Simulation summary

Formula & Space group & Theory & Electronic permittivity & Lowest optical vibration at Γ [cm⁻¹] & Highest vibration at Γ, with the longitudinal shift [cm⁻¹] \\
\hline
AlHTe & #31 & hybrid DFT (HSE06) & 4.32 & 48 & 1935 \\
RbAcS$_{2}$ & #194 & hybrid DFT (HSE06) & 3.95 & 28 & 267 \\